Within r²SCAN+rVV10, MgTlBr3 (R-3) is found to have a formation enthalpy of -1.36 eV atom⁻¹.